Simulation summary

## delafossite CuGaO2 (R-3m)
HSE06+D3 results
remark: the highest polar mode's
TO phonon frequency at Γ: 648 cm-1